Computed values

formula  symmetry  theory  E$_{f}$ [eV/atom]
Y$_{2}$SnC  R$\bar{3}$m  r2SCAN meta-GGA  -0.66
Y2Pt3CuGa4  P-4m2  r2SCAN meta-GGA  -0.91
Sr5In6  P-6m2  r2SCAN meta-GGA  -0.50
Ba$_{2}$RhCu  P6$_{3}$/mmc  r2SCAN+rVV10  -0.17
ZnTa2O6  Imm2  r2SCAN meta-GGA  -2.75
Y$_{4}$Pt$_{2}$Ag  R$\bar{3}$m  r2SCAN meta-GGA  -0.86
C$_{20}$H$_{20}$Br$_{2}$CuN$_{4}$O$_{4}$  P$\bar{1}$  r2SCAN+rVV10  -0.23
Ta$_{2}$AlB  P6$_{3}$/mmc  r2SCAN meta-GGA  -0.52
Hf$_{4}$ZrRh$_{5}$  P4/mmm  r2SCAN meta-GGA  -0.86
Sr$_{3}$Pd$_{7}$B$_{2}$  R$\bar{3}$m  r2SCAN meta-GGA  -0.60
Cs$_{2}$Ac$_{2}$PaS$_{6}$  C2/m  r2SCAN+rVV10  -2.10
Ba$_{2}$PbZrO$_{6}$  Fm$\bar{3}$m  r2SCAN meta-GGA  -2.76
Na$_{2}$Mn$_{3}$O$_{7}$  P$\bar{1}$  r2SCAN+U  -1.95
BiMn2Se4  Cmcm  r2SCAN meta-GGA  -0.65
ThS$_{3}$  Cmcm  r2SCAN+rVV10  -1.73
NaVTcS$_{3}$  P$\bar{1}$  r2SCAN meta-GGA  -1.01